First-principles data

formula & system & functional & remark & heat of reaction at 298 K (ΔH) [eV] \\
\hline
reaction Co(tmeda)Cl2(g) + 2 SiH(CH3)3(g) → Co(s) + tmeda(g) + 2 SiCl(CH3)3(g) + H2(g) & tmeda: tetramethylethylenediamine & ωB97M-V with measured sublimation enthalpies & this method missed its lab check & -0.81 \\
the reaction WCl6(g) + 3 Al(CH3)3(g) → W(s) + 3 Al(CH3)Cl2(g) + 3 C2H6(g) & - & CCSD(T) with measured sublimation enthalpies & - & -8.46 \\
the reaction Rh(hfac)(CO)2(g) + 5/4 HCHO(g) → Rh(s) + 2 CF3CHO(g) + 1/2 C2H2(g) + 13/4 CO(g) + 1/4 H2(g) & hfac: hexafluoroacetylacetonate & CCSD(T) with measured sublimation enthalpies & - & 2.18 \\
reaction MoH2Cp2(g) + 2 SiH3CH3(g) → MoSi2(s) + CpH(g) + 7/2 C2H2(g) + 11/2 H2(g) & - & ωB97M(2) with measured sublimation enthalpies and rev-vdW-DF2's formation energy of the solid & the same calculation in ωB97M-V missed its lab check & 6.84 \\
reaction Cu(hfac)2(g) + 11 H2O2(g) → Cu(s) + 10 CO2(g) + 6 H2O(g) + 12 HF(g) & hfac: hexafluoroacetylacetonate & ωB97M-V with measured sublimation enthalpies & this method missed its lab check & -40.28 \\
the reaction CoCp(CO)2(g) + 2 Al(C2H5)3(g) → CoAl(s) + AlCp(g) + 4 C2H4(g) + 2 C2H6(g) + 2 CO(g) + H2(g) & - & ωB97M(2) with measured sublimation enthalpies and rev-vdW-DF2's formation energy of the solid & the same calculation in ωB97M-V missed its lab check & 4.35 \\
reaction NiCp(NO)(g) + 2 SiH3N(CH3)2(g) → NiSi2(s) + 3/5 CpH(g) + C2H2(g) + 3 HCN(g) + CO(g) + 36/5 H2(g) & - & CCSD(T) with measured sublimation enthalpies and rev-vdW-DF2's formation energy of the solid & - & 4.08 \\
reaction ScCp3(g) + SiHCl3(g) + 5/2 H2(g) → ScSi(s) + 3 CpH(g) + 3 HCl(g) & - & ωB97M-V with measured sublimation enthalpies and rev-vdW-DF2's formation energy of the solid & this method missed its lab check & 3.89 \\
reaction of 5 Mo(C$_6$H$_6$)$_2$, 3 SiHCl$_3$ and 3 H$_2$, all gaseous, to give solid Mo$_5$Si$_3$ plus 10 C$_6$H$_6$ and 9 HCl in the gas phase & - & ωB97M-V with measured sublimation enthalpies and rev-vdW-DF2's formation energy of the solid & this method missed its lab check & -7.00 \\
reaction Ru(PhEt)(chd)(g) + 7 N2H4(g) → Ru(s) + 14 HCN(g) + 16 H2(g) & PhEt: ethylbenzene, chd: 1,3-cyclohexadiene & CCSD(T) with measured sublimation enthalpies & - & 10.01 \\
the reaction 2 Co(iPr-dad)2(g) + SiHCl3(g) → Co2Si(s) + 21/2 C2H4(g) + 8 HCN(g) + 3 CH4(g) + 3 HCl(g) & iPr-dad: 1,4-diisopropyl-1,4-diazabutadiene & ωB97M(2) with measured sublimation enthalpies and rev-vdW-DF2's formation energy of the solid & the same calculation in ωB97M-V missed its lab check & 15.98 \\
the reaction 3 MoO2Br2(g) + 7 SiCl4(g) + 11 H2(g) → Mo3Si(s) + 6 SiBrCl3(g) + 10 HCl(g) + 6 H2O(g) & - & CCSD(T) with measured sublimation enthalpies and rev-vdW-DF2's formation energy of the solid & - & 0.41 \\
reaction Ti(N(CH3)2)3Cp(g) + [AlCl3]2(g) + 3 H2(g) → TiAl(s) + AlCp(g) + 3/2 HN(CH3)2(g) + 3/2 CH3NCH2(g) + 6 HCl(g) & - & ωB97M-V with measured sublimation enthalpies and rev-vdW-DF2's formation energy of the solid & this method missed its lab check & 10.58 \\
the reaction Ni(Me-amd)2(g) + 3 Al(CH3)3(g) → NiAl(s) + 2 Al(Me-amd)(CH3)2(g) + 5 CH3(g) & Me-amd: N,N'-dimethylacetamidinate & ωB97M-V with measured sublimation enthalpies and rev-vdW-DF2's formation energy of the solid & this method missed its lab check & 3.16 \\
the reaction Ru(Me-amd)2(CO)2(g) + 6 AlH3(N(CH3)3)(g) → RuAl6(s) + 6 N(CH3)3(g) + 4 HCN(g) + 2 CO(g) + 8 H2(g) + 4 CH4(g) & Me-amd: N,N'-dimethylacetamidinate & ωB97M(2) with measured sublimation enthalpies and rev-vdW-DF2's formation energy of the solid & the same calculation in ωB97M-V missed its lab check & 2.00 \\
the reaction 2 Ni(dmap)2(g) + 4 SiHCl3(g) → Ni2Si(s) + 4 CH3N(CH3)CH2C(CH3)O(g) + 3 SiCl4(g) + 4 H2(g) & dmap: 1-dimethylamino-2-propoxide & CCSD(T) with measured sublimation enthalpies and rev-vdW-DF2's formation energy of the solid & - & 1.16 \\
the reaction Ni(iPr-dad)2(g) + 6 N2H4(g) → Ni(s) + 16 HCN(g) + 20 H2(g) & iPr-dad: 1,4-diisopropyl-1,4-diazabutadiene & ωB97M-V with measured sublimation enthalpies & this method missed its lab check & 17.79 \\
reaction Co(tmeda)Cl2(g) + 3 SiH2I2(g) → CoSi2(s) + tmeda(g) + SiCl2(g) + 3 H2(g) + 3 I2(g) & tmeda: tetramethylethylenediamine & ωB97M(2) with measured sublimation enthalpies and rev-vdW-DF2's formation energy of the solid & the same calculation in ωB97M-V missed its lab check & 4.23 \\
reaction Mo(CH2CHCH2)Cp(CO)2(g) + 16/3 O3(g) → Mo(s) + 8 CO2(g) + 2 CO(g) + 5 H2(g) & - & ωB97M(2) with measured sublimation enthalpies & the same calculation in ωB97M-V missed its lab check & -42.43 \\
reaction 2 Ni(PF3)4(g) + 27 [Al(CH3)2Cl]2(g) + 57/2 H2(g) → Ni2Al3(s) + 24 Al(CH3)2F(g) + 27 Al(CH3)Cl2(g) + 33 CH4(g) + 8 PH3(g) & - & ωB97M-V with measured sublimation enthalpies and rev-vdW-DF2's formation energy of the solid & this method missed its lab check & -1.43 \\
reaction Ti(N(CH3)2)3Cp(g) + 2 SiH3N(CH3)2(g) → TiSi2(s) + CpH(g) + 3 HN(CH3)2(g) + 2 CH3NCH2(g) + 2 H2(g) & - & CCSD(T) with measured sublimation enthalpies and rev-vdW-DF2's formation energy of the solid & - & 2.99 \\
reaction 5 Ti(CH3)2Cp2(g) + 13 SiH4(g) → Ti5Si3(s) + 10 cyclo[CH(SiH3)CHCHCHCH](g) + 5 C2H4(g) + 16 H2(g) & - & ωB97M-V with measured sublimation enthalpies and rev-vdW-DF2's formation energy of the solid & this method missed its lab check & 4.54 \\
the reaction Cu(hfac)(vtms)(g) + 2 Al(CH3CH(CH2)CH3)3(g) → CuAl2(s) + vtms(g) + 3/5 CF2CCHCCF(g) + 11/10 CH3CH(CH3)CH3(g) + 49/10 CH3C(CH2)CH3(g) + 2 CO(g) + 21/5 HF(g) & hfac: hexafluoroacetylacetonate, vtms: vinyltrimethylsilane, SiC5H12 & ωB97M-V with measured sublimation enthalpies and rev-vdW-DF2's formation energy of the solid & this method missed its lab check & 4.81 \\
formation of RhAl(s), 3 CH$_3$(g) and 6 HF(g) from RhF$_6$(g), Al(CH$_3$)$_3$(g) and 3 H$_2$(g) & - & CCSD(T) with measured sublimation enthalpies and rev-vdW-DF2's formation energy of the solid & - & -7.79 \\
reaction Ir(hfac)(CO)2(g) + CH3OH(g) + 7/2 O2(g) → Ir(s) + 3 CF2O(g) + 3 CO2(g) + 2 CO(g) + 3/2 H2(g) + H2O(g) & hfac: hexafluoroacetylacetonate & CCSD(T) with measured sublimation enthalpies & - & -14.01 \\
reaction Ru(acac)2(CO)2(g) + 11/6 SiH3Cl(g) → RuSi(s) + 1/6 SiHCl3(g) + 2 CH3CHO(g) + 4/3 CH3CCH(g) + 2/3 SiCl2(g) + 4 CO(g) + 3 H2(g) & acac: acetylacetonate & ωB97M(2) with measured sublimation enthalpies and rev-vdW-DF2's formation energy of the solid & the same calculation in ωB97M-V missed its lab check & 5.83 \\
the reaction Ru(C6H6)(chd)(g) + Al(CH3)3(g) → RuAl(s) + 37/18 C6H6(g) + 8/3 CH4(g) & chd: 1,3-cyclohexadiene & ωB97M(2) with measured sublimation enthalpies and rev-vdW-DF2's formation energy of the solid & the same calculation in ωB97M-V missed its lab check & -3.13 \\
reaction Pt(acac)2(g) + 19/2 O2(g) → Pt(s) + 6 CO2(g) + 4 CO(g) + 7 H2O(g) & acac: acetylacetonate & CCSD(T) with measured sublimation enthalpies & - & -40.37 \\
reaction Ti(CH3)2Cp2(g) + 1/3 Si3H8(g) → TiSi(s) + 16/7 CpH(g) + 4/3 H2(g) + 4/7 CH4(g) & - & ωB97M(2) with measured sublimation enthalpies and rev-vdW-DF2's formation energy of the solid & the same calculation in ωB97M-V missed its lab check & 0.34 \\
the reaction 13/3 Al(CH3CH(CH2)CH3)3(g) + [RuCl2(CO)3]2(g) → Ru2Al3(s) + 4/3 AlCl3(g) + 13 CH3C(CH2)CH3(g) + 6 CO(g) + 13/2 H2(g) & - & CCSD(T) with measured sublimation enthalpies and rev-vdW-DF2's formation energy of the solid & - & 4.85 \\
the reaction 3 Ni(CH2CHCH2)2(g) + AlCl3(g) + 9/2 H2(g) → Ni3Al(s) + 6 CH3CHCH2(g) + 3 HCl(g) & - & ωB97M(2) with measured sublimation enthalpies and rev-vdW-DF2's formation energy of the solid & the same calculation in ωB97M-V missed its lab check & -0.13 \\